DFT results

PBEsol0 predicts that BiNbO4 (Cmc21) (+2% biaxial strain in the (001) plane) has a computed electronic band gap of 4.20 eV. Measurements on unstrained BiNbO4 (phase not stated) find a band gap of 2.6 eV.